## RuCoNi2Si8 in P4/mmm, No. 123
r2SCAN results
average DOS within approximately ±0.4 eV of the Fermi level: 0.300 states/eV per atom

## Sc6Au4AlIn in I4/mmm
r2SCAN results
average DOS within approximately ±0.4 eV of the Fermi level: 0.647 states/eV per atom

## ScNi4In in Cmmm, No. 65
WC results
average DOS within approximately ±0.4 eV of the Fermi level: 0.854 states/eV per atom

## HfFe5 in P2/m, No. 10
PBEsol results
remark: doubtful: it relaxed to a cell whose proportions differ from the given one's by over 8%
average DOS within approximately ±0.4 eV of the Fermi level: 0.772 states/eV per atom
spin polarisation near the Fermi level: -4.53 %
highest Gamma-point phonon wavenumber of the calculated cell: 298.4 1/cm
largest local magnetic moment (spin contribution): 2.269 Bohr magnetons

## Pd4Al3 in Immm, No. 71
r2SCAN+D3(BJ) results
average DOS within approximately ±0.4 eV of the Fermi level: 0.347 states/eV per atom

## ordered Hf1.5Zr0.5Pd in P4mm, No. 99
SCAN results
average DOS within approximately ±0.4 eV of the Fermi level: 0.639 states/eV per atom

## Cr2MoRh9 in P-3m1
r2SCAN results
average DOS within approximately ±0.4 eV of the Fermi level: 0.914 states/eV per atom
spin polarisation near the Fermi level: 28.31 %
largest local magnetic moment (spin contribution): 2.842 Bohr magnetons

## Hf5Ta3V4 in I4mm, No. 107
LAK results
average DOS within approximately ±0.4 eV of the Fermi level: 1.171 states/eV per atom

## TaCuAl in Imma, No. 74
PBEsol results
average DOS within approximately ±0.4 eV of the Fermi level: 0.594 states/eV per atom

## Ru2PdPtO8 in Immm
PBEsol+SOC results
average DOS within approximately ±0.4 eV of the Fermi level: 0.590 states/eV per atom

## BaSrCuO2Se in I4/mmm, No. 139, (001)-plane biaxial strain: +1.5%
WC results
average DOS within approximately ±0.4 eV of the Fermi level: 0.392 states/eV per atom

## La2Sc in Cmcm, No. 63
PBEsol results
average DOS within approximately ±0.4 eV of the Fermi level: 1.700 states/eV per atom
Drude plasma energy ħω_p averaged over directions: 3.404 eV
(ρλ)_avg over directions: 11.97 10⁻¹⁶ Ω m²

## Zr2Co in I4/mcm, No. 140
TPSS results
average DOS within approximately ±0.4 eV of the Fermi level: 1.123 states/eV per atom

## TiSeTe in F-43m, No. 216, at the lattice parameters of HfSeTe
LDA results
average DOS within approximately ±0.4 eV of the Fermi level: 0.592 states/eV per atom

## MnCo3Ga2 in P2/m, No. 10
r2SCAN results
average DOS within approximately ±0.4 eV of the Fermi level: 0.672 states/eV per atom
spin polarisation near the Fermi level: -6.35 %
largest local magnetic moment (spin contribution): 3.362 Bohr magnetons

## Rh3Pt3Au2Zn4 in I4/mmm, No. 139, -2.4% [001] uniaxial strain, lateral dimensions fixed
PBEsol results
average DOS within approximately ±0.4 eV of the Fermi level: 0.699 states/eV per atom
strain energy per atom: 6.315 meV/atom
uniaxial normal stress (compression negative): -6.059 GPa